Calculated properties

Y2RuNiGe4 (Amm2, No. 38) was studied in HISS, where its density of states within about 0.2 eV of the Fermi level equals 0.324 states/eV per atom.

Within TPSS, Nb4LiAlC2 (P-6m2, No. 187) is found to have a density of states within about 0.2 eV of the Fermi level of 0.541 states/eV per atom.

IrMgIn3 (Pm-3m, No. 221) was studied in r²SCAN, where its density of states within about 0.2 eV of the Fermi level equals 0.412 states/eV per atom.

DySnO (P4/nmm, No. 129) was studied in r²SCAN (remark: not the ground state), where its density of states within about 0.2 eV of the Fermi level equals 1.142 states/eV per atom, its spin polarisation near the Fermi level equals -78.47 % and its largest spin moment on one atom equals 4.801 μB.

Ni4InSn2Sb (Pmm2, No. 25) was studied in GGA-PBEsol, where its density of states within about 0.2 eV of the Fermi level equals 0.525 states/eV per atom.

FeNiSe (P-3m1, No. 164) was studied in rev-vdW-DF2, where its density of states within about 0.2 eV of the Fermi level equals 0.724 states/eV per atom, its spin polarisation near the Fermi level equals -9.52 % and its largest spin moment on one atom equals 2.427 μB.

Within DFT-LDA, AlNb3 (Immm, No. 71) is found to have a density of states within about 0.2 eV of the Fermi level of 1.011 states/eV per atom and a mean Fermi velocity of 3.258 10⁵ m/s.

Within r²SCAN, ErRhIn5 (P4/mmm, No. 123) is found to have a density of states within about 0.2 eV of the Fermi level of 0.896 states/eV per atom, a spin polarisation near the Fermi level of -68.14 % and a largest spin moment on one atom of 2.527 μB.

TaSi3C4 (Amm2) (at 3 GPa) was studied in HSE, where its density of states within about 0.2 eV of the Fermi level equals 0.181 states/eV per atom.

Within GGA-PBEsol, NiWAs2 (P63/mmc) is found to have a density of states within about 0.2 eV of the Fermi level of 0.322 states/eV per atom, a shear modulus (Hill average) of 92.44 GPa, a Young's modulus (Hill average) of 237.2 GPa, an elastic constant C11 of 263.2 GPa, an elastic constant C12 of 122.5 GPa and an elastic constant C13 of 142.5 GPa.

Within LAK, YScSe (P4/nmm, No. 129) is found to have a density of states within about 0.2 eV of the Fermi level of 0.724 states/eV per atom.

Within WC, orthorhombic SrCuO2 (pressurized to 15 GPa) is found to have a density of states within about 0.2 eV of the Fermi level of 0.163 states/eV per atom.

MgHg3S2Se2 (R-3m, No. 166) (keeping the MgPb3S2Se2 lattice) was studied in r2SCAN+rVV10, where its density of states within about 0.2 eV of the Fermi level equals 0.467 states/eV per atom.

Within rVV10, Ti3Cu2In3 (P-62m, No. 189) (+1.6% isotropic strain within the (0001) plane) is found to have a density of states within about 0.2 eV of the Fermi level of 0.879 states/eV per atom, a largest spin moment on one atom of 0.000 μB, an energy relative to the unstrained cell of 4.203 meV/atom and a mean in-plane stress, positive in tension of 2.354 GPa.

UPb (Pm-3m, No. 221) was studied in HSE03, where its density of states within about 0.2 eV of the Fermi level equals 0.673 states/eV per atom, its spin polarisation near the Fermi level equals 23.95 % and its largest spin moment on one atom equals 2.975 μB.

Within BEEF-vdW, Ti2Al7 (Fmmm, No. 69) is found to have a density of states within about 0.2 eV of the Fermi level of 0.532 states/eV per atom.